wurtzite Al0.75Sc0.25N with Ga on 8.33% of the cation sites (stress-free, one quasi-random Al32Sc12Ga4N48 cell) was studied in r²SCAN+rVV10, where its crystal volume per cation-sublattice site equals 22.62 Å^3, its c/a ratio equals 1.559 and its mean wurtzite internal parameter u equals 0.3895. yttrium-doped wurtzite GaN (33.3% of cation sites) ((0001) epitaxial film, +2% biaxial strain, alloy modeled by one Ga₃₂Y₁₆N₄₈ SQS) was studied in r²SCAN+rVV10, where its crystal volume per cation-sublattice site equals 26.96 Å^3, its c/a ratio equals 1.496, its mean wurtzite internal parameter u equals 0.4003 and its mean in-plane stress (tensile positive) equals 4.6 GPa. Mg-Hf co-doped h-BN-like GaN (16.7% Mg, 16.7% Hf of cation sites), constrained to be planar (cell and ions relaxed to zero stress, single Ga₃₂Mg₈Hf₈N₄₈ SQS cell) was studied in r²SCAN+rVV10, where its crystal volume per cation-sublattice site equals 23.26 Å^3 and its c/a ratio equals 1.334. Within r²SCAN+rVV10, hexagonal wurtzite GaN having Mg on 12.5% of its cation sites and compensating vacancies on 4.17% of its N sites (cell and ions relaxed to zero stress, single Ga₄₂Mg₆N₄₆ SQS cell) is found to have a crystal volume per cation-sublattice site of 23.23 Å^3, a c/a ratio of 1.621 and a mean wurtzite internal parameter u of 0.3796. wurtzite-type ZnO ((0001) growth plane, -2% biaxial strain) was studied in r²SCAN+rVV10, where its crystal volume per cation-sublattice site equals 22.95 Å^3, its c/a ratio equals 1.678, its mean wurtzite internal parameter u equals 0.3689 and its mean in-plane stress (tensile positive) equals -4.5 GPa. Within r²SCAN+rVV10, antipolar orthorhombic Pbca HfO₂ (ε_xx = ε_yy = +1% referred to the polar phase's (111) plane, this phase's own lowest-energy orientation) is found to have a crystal volume per cation-sublattice site of 33.36 Å^3 and a mean in-plane stress (tensile positive) of 5.1 GPa. Within r²SCAN+rVV10, Ti-substituted Pca2₁ HfO₂, 3.12% of cation sites (at zero stress, one Hf₃₁TiO₆₄ SQS realization, spatially uniform switching, roles of polar and spacer layers exchanged) is found to have a volume per cation at the transition state of 34.99 Å^3 and a computed band gap (at the transition state) of 3.87 eV. zinc blende Al₀.₆₇Sc₀.₃₃N doped with 50% Ga on the cation sites (cell and ions relaxed to zero stress, single Ga₂₄Sc₁₆Al₈N₄₈ SQS cell) was studied in r²SCAN+rVV10, where its crystal volume per cation-sublattice site equals 24.23 Å^3. Within r²SCAN+rVV10, polar orthorhombic (Pca21) Hf₀.₅Zr₀.₅O₂ with Mg on 6.25% of the cation sites and compensating vacancies on 3.12% of the O sites (zero stress, single Hf₁₅Zr₁₅Mg₂O₆₂ SQS, homogeneous polarization switching via the tetragonal phase) (remark: the tetragonal structure is distorted) is found to have a volume per cation at the transition state of 33.32 Å^3 and a computed band gap (at the transition state) of 4.51 eV. Within r²SCAN+rVV10, wurtzite GaN alloyed with Zn and Nb at 4.17% and 2.08% of the cation sites, respectively (cell and ions relaxed to zero stress, single Ga₄₅Zn₂NbN₄₈ SQS cell) is found to have a crystal volume per cation-sublattice site of 22.79 Å^3, a c/a ratio of 1.626 and a mean wurtzite internal parameter u of 0.3771. Within r²SCAN+rVV10, magnesium-doped cubic rocksalt Al₀.₆₇Sc₀.₃₃N (18.8% of cation sites) with a compensating nitrogen deficiency of 6.25% of the N sites (cell and ions relaxed to zero stress, single Al₂₃Sc₁₆Mg₉N₄₅ SQS cell) is found to have a crystal volume per cation-sublattice site of 19.75 Å^3. layered hexagonal AlN doped with 8.33 cat% Lu, held flat (epitaxially strained to the (0001) plane of the wurtzite phase at +1% biaxial strain, single Al₄₄Lu₄N₄₈ SQS) was studied in r²SCAN+rVV10, where its crystal volume per cation-sublattice site equals 19.46 Å^3, its c/a ratio equals 1.387 and its mean in-plane stress (tensile positive) equals -24.9 GPa. wurtzite Al0.67Sc0.33N with Zn on 12.5% of the cation sites and compensating vacancies on 4.17% of the N sites (stress-free, one quasi-random Al26Sc16Zn6N46 cell, uniform polarization reversal through the layered hexagonal structure) was studied in r²SCAN+rVV10, where its volume per cation at the transition state equals 22.56 Å^3, its c/a ratio at the saddle point equals 1.301 and its computed band gap (at the transition state) equals 0.87 eV. Within r²SCAN+rVV10, wurtzite Al0.75Sc0.25N with Zn on 18.8% of the cation sites and compensating vacancies on 6.25% of the N sites (stress-free, one quasi-random Al27Sc12Zn9N45 cell, lowest unconstrained path found for polarization reversal in 48 formula units) is found to have a volume per cation at the transition state of 23.43 Å^3, a c/a ratio at the saddle point of 1.517 and a computed band gap (at the transition state) of 1.33 eV. gallium-doped wurtzite Al₀.₆₇Sc₀.₃₃N (16.7% of cation sites) ((0001) film, 0% biaxial strain, Al₂₄Sc₁₆Ga₈N₄₈ SQS cell, homogeneous polarization switching via the h-BN-like structure) was studied in r²SCAN+rVV10, where its volume per cation at the transition state equals 21.17 Å^3, its c/a ratio at the saddle point equals 1.398 and its computed band gap (at the transition state) equals 1.94 eV. Within r²SCAN+rVV10, vacancy-compensated Sc-doped Hf₀.₅Zr₀.₅O₂ (monoclinic, P21/c) with 6.25% Sc on cation sites and 1.56% vacancies on O sites (coherent with the (111) plane of the polar phase at -1% biaxial strain, in its own most stable orientation, one SQS supercell (Hf₁₅Zr₁₅Sc₂O₆₃)) (remark: the monoclinic phase is strongly distorted) is found to have a crystal volume per cation-sublattice site of 34.75 Å^3 and a mean in-plane stress (tensile positive) of 0.4 GPa. zinc blende Al0.83Sc0.17N with O on 12.5% of the anion sites and compensating vacancies on 4.17% of the cation sites (stress-free, one quasi-random Al38Sc8N42O6 cell) was studied in r²SCAN+rVV10, where its crystal volume per cation-sublattice site equals 21.73 Å^3. Within r²SCAN+rVV10, wurtzite AlN alloyed with Mg and Si at 8.33% and 8.33% of the cation sites, respectively (cell and ions relaxed to zero stress, single Al₄₀Mg₄Si₄N₄₈ SQS cell) is found to have a crystal volume per cation-sublattice site of 20.86 Å^3, a c/a ratio of 1.603 and a mean wurtzite internal parameter u of 0.3817. Within r²SCAN+rVV10, orthorhombic Pca2₁ Hf₀.₅Zr₀.₅O₂ (coherent with the (001) plane of the polar phase at -2% biaxial strain, in its own most stable orientation, one SQS supercell (Hf₁₆Zr₁₆O₆₄)) is found to have a crystal volume per cation-sublattice site of 33.47 Å^3 and a mean in-plane stress (tensile positive) of -0.5 GPa. Within r²SCAN+rVV10, lutetium-doped wurtzite Al₀.₆₇Sc₀.₃₃N (12.5% of cation sites) (zero stress, single Al₂₆Sc₁₆Lu₆N₄₈ SQS, homogeneous polarization switching via the nonpolar h-BN-like phase) is found to have a volume per cation at the transition state of 23.27 Å^3, a c/a ratio at the saddle point of 1.259 and a computed band gap (at the transition state) of 1.49 eV. polar orthorhombic (Pca21) HfO2 with Ga on 12.5% of the cation sites and Nb on 12.5% of the cation sites (stress-free, one quasi-random Hf24Ga4Nb4O64 cell) was studied in r²SCAN+rVV10, where its crystal volume per cation-sublattice site equals 32.67 Å^3 and its mean polar off-site displacement of the anion sublattice from fluorite equals 0.235 Å. Within r²SCAN+rVV10, wurtzite GaN with In on 33.3% of the cation sites ((0001) film at -3% biaxial strain, one quasi-random Ga32In16N48 cell, uniform polarization reversal through the layered hexagonal structure) is found to have a volume per cation at the transition state of 26.68 Å^3, a c/a ratio at the saddle point of 1.886 and a computed band gap (at the transition state) of 1.14 eV. Within r²SCAN+rVV10, Ge-doped o-ZrO₂ (Pca2₁) at 12.5% cation substitution with clustered dopants (fully relaxed Zr₂₈Ge₄O₆₄ supercell) is found to have a crystal volume per cation-sublattice site of 33.52 Å^3 and a mean polar off-site displacement of the anion sublattice from fluorite of 0.200 Å. polar orthorhombic (Pca21) ZrO₂ with Ca on 3.12% of the cation sites and compensating vacancies on 1.56% of the O sites ((111) epitaxial film, -2% biaxial strain, alloy modeled by one Zr₃₁CaO₆₃ SQS) was studied in r²SCAN+rVV10, where its crystal volume per cation-sublattice site equals 33.33 Å^3, its mean polar off-site displacement of the anion sublattice from fluorite equals 0.287 Å and its mean in-plane stress (tensile positive) equals -7.7 GPa.